{"compound": "MgCdMn2Te4", "space_group": "R3m", "method": "r2SCAN meta-GGA", "remark": "not the ground state", "energy of formation [eV per atom]": -0.68}
{"compound": "TiRhCu4", "space_group": "F-43m", "method": "HSE06 hybrid DFT", "remark": "doubtful: it includes the strain energy of another functional's geometry", "energy of formation [eV per atom]": -0.15}
{"compound": "Nb3Mo5", "space_group": "P4/mmm", "method": "r2SCAN meta-GGA", "energy of formation [eV per atom]": -0.13}
{"compound": "HfTe", "space_group": "P-6m2", "method": "HSE06 hybrid DFT", "energy of formation [eV per atom]": -0.83}
{"compound": "AgTeS2", "space_group": "Pmn21", "method": "SCAN+rVV10", "remark": "doubtful: it includes the strain energy of another functional's geometry", "energy of formation [eV per atom]": -0.05}
{"compound": "Pb4AtI7", "space_group": "Cm", "method": "DFT-LDA", "energy of formation [eV per atom]": -0.94}
{"compound": "FeRu3", "space_group": "I4/mmm", "method": "TM", "remark": "not the ground state", "energy of formation [eV per atom]": 0.16}
{"compound": "SbOCl", "space_group": "P4/nmm", "method": "r2SCAN meta-GGA", "energy of formation [eV per atom]": -1.26, "experimental value": "SbOCl (P21/c): formation enthalpy -374 kJ/mol (single crystal, 298 K)"}
{"compound": "Mg4La4Zn3CdIn4", "space_group": "P-43m", "method": "r²SCAN+SOC", "energy of formation [eV per atom]": -0.39}
{"compound": "Ta2Pd3Au4", "space_group": "C2/m", "method": "PET-MAD-S 1.6 (machine-learned potential)", "energy of formation [eV per atom]": -0.24}
{"compound": "Nb3MoC2N2", "space_group": "P3m1", "method": "PET-OMat-S (machine-learned potential)", "energy of formation [eV per atom]": -0.62}
{"compound": "Ni5AuAgIn5", "space_group": "Cm", "method": "DFT (PBEsol)", "energy of formation [eV per atom]": -0.11}
{"compound": "ordered CoGa0.75Al0.25", "space_group": "R-3m", "method": "r2SCAN meta-GGA", "energy of formation [eV per atom]": -0.27}
{"compound": "IrSb", "space_group": "P63/mmc", "method": "PET-MAD-S 1.6 (machine-learned potential)", "energy of formation [eV per atom]": -0.23}
{"compound": "ScAl2Ga2N5", "space_group": "I-4m2", "method": "LAK", "remark": "doubtful: it includes the strain energy of another functional's geometry", "energy of formation [eV per atom]": -1.21}
{"compound": "HgSnBi2", "space_group": "P42/mmc", "method": "HSE06 hybrid DFT", "remark": "doubtful: it includes the strain energy of another functional's geometry", "energy of formation [eV per atom]": 0.15}
{"compound": "SrIn2O4", "space_group": "I4/mmm", "method": "rev-vdW-DF2", "energy of formation [eV per atom]": -2.00}
{"compound": "YNaSn2S4", "space_group": "P2/m", "method": "HSE06 hybrid DFT", "energy of formation [eV per atom]": -1.11}
{"compound": "SrCrF6", "space_group": "Fm-3m", "method": "r2SCAN meta-GGA", "energy of formation [eV per atom]": -3.29}
{"compound": "TaNbW2Si4C8", "space_group": "Cm", "method": "DFT (PBEsol)", "energy of formation [eV per atom]": 0.12}
{"compound": "Mg4CdS4Te", "space_group": "I4/m", "method": "SevenNet-l3i5 (machine-learned potential)", "energy of formation [eV per atom]": -1.09}
{"compound": "LiTiPtGa", "space_group": "P-43m", "method": "WC", "energy of formation [eV per atom]": -0.57}
{"compound": "Be5Fe", "space_group": "F-43m", "system": "FM state", "method": "DFT-LDA", "remark": "doubtful: it includes the strain energy of another functional's geometry", "energy of formation [eV per atom]": -0.10}
{"compound": "La2MnIr4As3", "space_group": "P-4m2", "method": "DFT-LDA", "remark": "not the ground state; doubtful: it includes the strain energy of another functional's geometry", "energy of formation [eV per atom]": -0.67}